Calculated properties

Crystal, Symmetry, System, Theory, Remark, Result
chalcopyrite zinc germanium phosphide, I4̄2d, holes in the valence band, PBEsol on HSE06 bands with spin–orbit coupling, The power factor isn't converged with the carriers' mesh of wavevectors, conductivity mass at 300 K (a) 0.48 m_e; conductivity mass at 300 K (c) 0.40 m_e
BaCu2Se2, I4/mmm, -, r2SCAN, -, highest phonon frequency 183 cm-1; mean phonon frequency 104 cm-1; Debye temperature of the mean phonon frequency 199 K; widest phonon gap 0 cm-1; zero point energy 19.3 meV/atom; isochoric specific heat at 298 K 0.288 J/(g K)